DFT-r2SCAN run on amorphous InGaZnO₄, In atom (bonded to 6 O; 4.00 Å from the defect) at interstitial H (charge -1; as H on metal; nearest metals In at 1.7 Å, Ga at 1.9 Å, Ga at 2.9 Å, In at 3.4 Å and In at 3.5 Å) (remark: such values missed their lab check, which had only other elements; a learned potential made the glass; usually not the lowest form at this charge) finished: ¹¹⁵In NMR quadrupolar coupling parameter C_Q = -169 MHz, asymmetry parameter of the nuclear quadrupole interaction = 0.55